{"compound": "SnBaK2Te4", "space_group": "P2_12_12", "system": "no spin", "method": "HSE06", "volume [Å³/atom]": 40}
{"compound": "FeB-type hafnium monosilicide", "method": "r2SCAN", "net magnetic moment [μB/atom]": 0.0}
{"compound": "Ti2AsTe2", "space_group": "R-3m", "method": "r2SCAN+rVV10", "net magnetic moment [μB/atom]": 0.0}
{"compound": "Sr2AlNbO6", "space_group": "Fm-3m", "method": "r2SCAN", "density [g/cm³]": 5.50, "energy above competing phases [meV/atom]": -47, "cohesive energy [eV/atom]": 6.36}
{"compound": "ordered MgTe0.8Se0.2", "space_group": "I-4m2", "method": "HSEsol", "electronic permittivity": 4.91, "lowest optical vibration at Γ [cm⁻¹]": 40, "highest vibration at Γ, with the longitudinal shift [cm⁻¹]": 303}
{"compound": "SnMnO4", "space_group": "I4_1md", "method": "r2SCAN", "largest atomic moment [μB]": 2.49, "magnetisation [T]": 0.00, "lead of parallel spins over the best other order [meV per magnetic atom]": -16}
{"compound": "CdC2O4", "space_group": "P21/c", "method": "r2SCAN", "electronic permittivity by r2SCAN": 3.03}
{"compound": "Al3CuAs2Se2", "space_group": "P-4m2", "method": "an optimally tuned hybrid with spin-orbit coupling", "calculated band gap [eV]": 2.2}